First-principles data

Mn1 P1 Pd1 in P31m was studied in HSE06 hybrid DFT, where its density of states within about 0.4 eV of the Fermi level equals 0.307 states/eV per atom, its spin polarisation near the Fermi level equals 13.40 % and its largest spin moment on one atom equals 3.727 μB. Bi substituting for Sb in Hf6IrSb2 in P31m (1 in 6) was studied in HSE12s, where its density of states within about 0.4 eV of the Fermi level equals 0.468 states/eV per atom. Within r2SCAN meta-GGA, Fe-site Ru (RuFe) in diiron boride in I4/mcm (1 of 16 replaced) is found to have a density of states within about 0.4 eV of the Fermi level of 0.489 states/eV per atom, a spin polarisation near the Fermi level of -36.78 %, a net spin moment of the cell of 35.99 μB and a largest spin moment on one atom of 2.558 μB. Ga-site Ru (RuGa) in Ti₂GaN MAX phase (1 of 8 replaced) was studied in GGA-PBEsol, where its density of states within about 0.4 eV of the Fermi level equals 0.448 states/eV per atom. Within r2SCAN-L, O-site P (PO) (next to 2 Ru and 1 W) in O5 Ru1 W1 in Amm2 (1 of 20 replaced) is found to have a density of states within about 0.4 eV of the Fermi level of 0.253 states/eV per atom. A neutral In antisite on the Ir site (InIr) in In9 Ir2 Sr1 in P6/mmm (cell size N_atoms = 36) was studied in r2SCAN meta-GGA, where its density of states within about 0.4 eV of the Fermi level equals 0.322 states/eV per atom. Within GGA-PBEsol, Ag1 Au2 Ba3 Mg6 Pt3 in Fmm2 is found to have a density of states within about 0.4 eV of the Fermi level of 0.427 states/eV per atom and an energy of mixing from BaMg2PtAu and BaMg2PtAg in the I4mm structure of 0.102 meV/atom. Neutral interstitial Sc (Scᵢ) in As2 Sc3 Te1 in I4/mmm (cell size N_atoms = 30) was studied in r2SCAN meta-GGA, where its density of states within about 0.4 eV of the Fermi level equals 0.526 states/eV per atom. Within rev-vdW-DF2, neutral interstitial Se (Seᵢ) in Pt1 S1 Se1 in P3m1 (cell size N_atoms = 36) is found to have a density of states within about 0.4 eV of the Fermi level of 0.235 states/eV per atom. Cr substituting for Ta in HfTaSe2Te2 in Cm (25% Cr) was studied in r2SCAN+rVV10, where its density of states within about 0.4 eV of the Fermi level equals 0.346 states/eV per atom, its spin polarisation near the Fermi level equals -4.89 %, its net spin moment of the cell equals 2.383 μB and its largest spin moment on one atom equals 3.054 μB. Within GGA-PBEsol, Ge-site Ga (Ga_Ge) in B2 Ge1 V5 in Fmmm (1 of 4 replaced) (remark: doubtful: it relaxed to a cell whose proportions differ from the given one's by over 8%) is found to have a density of states within about 0.4 eV of the Fermi level of 0.512 states/eV per atom. Sr-site Ca (CaSr) in Pd1 Sn3 Sr1 in I4mm (1 of 5 replaced) was studied in HISS, where its density of states within about 0.4 eV of the Fermi level equals 0.258 states/eV per atom. Mg1 P2 Pd5 Y1 in P4/mmm was studied in WC, where its density of states within about 0.4 eV of the Fermi level equals 0.268 states/eV per atom. The neutral W vacancy (VW) in Pt5 W1 in Cmmm (cell size N_atoms = 36) was studied in GGA-PBEsol, where its density of states within about 0.4 eV of the Fermi level equals 0.908 states/eV per atom. Within r2SCAN meta-GGA, the neutral Ge vacancy (VGe) (4-fold site) in Ge2 Ir1 in C2/m (cell size N_atoms = 36) is found to have a density of states within about 0.4 eV of the Fermi level of 0.379 states/eV per atom. Within HISS, La8PtAs3Te4 in R-3m is found to have a density of states within about 0.4 eV of the Fermi level of 0.506 states/eV per atom.